silicon diselenide in I-42d, no. 122, +3.6% biaxial strain in the (001) plane | PBEsol+D3(BJ) | calculated band gap: 2.55 eV [measured: unstrained SiSe2 (phase not stated): band gap 2.4 eV]
NaLiIn2Se4 in I-4 | PBEsol | volume: 28.2 Å³/atom
Na<sub>2</sub>GeN<sub>2</sub> in I4/mmm, no. 139, +1.5% biaxial strain in the (100) plane, other dimensions held | HSEsol | calculated smallest direct gap: 1.540 eV | energy relative to the unstrained cell: 2.881 meV/atom | mean in-plane stress, positive in tension: 1.864 GPa
CuIn in P63/mmc | LDA (VWN) | calculated band gap: 0.00 eV
Mg2Cu3Zn3 in Amm2 | PBEsol | lowest optical phonon at the zone centre (negative if imaginary): 73.23 cm⁻¹ | electron-phonon coupling constant λ: 0.219 | electrons' mean free path at 300 K: 21.00 nm
CuGaSeTe in I2<sub>1</sub>2<sub>1</sub>2<sub>1</sub>, no. 24 | SCAN+rVV10 | formation energy: -0.36 eV/atom
NaRbTeSe in P3m1, no. 156 | r2SCAN | hole mass (harmonic mean over directions): 1.117 m_e
CaSnF<sub>6</sub> in Fm-3m, no. 225 | r2SCAN | volume: 18.7 Å³/atom
Zn2Cu3Ge in R-3m | PBEsol | formation energy: 0.02 eV/atom
K6Hg3O in C2/m | HSE06 | calculated band gap: 0.00 eV
NbTiC in Pmmn, no. 59 | HSE06 | density of states within about 0.2 eV of the Fermi level: 0.474 states/eV per atom
Ga<sub>5</sub>NAs<sub>4</sub> in I-4m2, no. 119 | GFN1-xTB (tight binding) | volume: 21.3 Å³/atom